First-principles data

compound & symmetry & case & method & formation energy [eV] \\
\hline
Hf2Zr2SSe7 & No. 156 & neutral selenium vacancy (site 5 of 7), 48-atom host supercell, chemical potentials taken from the elemental phases & r²SCAN+rVV10 & 4.23 \\
SrNiGe3 & No. 107 & neutral germanium vacancy (6-fold site), 25-atom host supercell, chemical potentials taken from the elemental phases & r2SCAN & 1.28 \\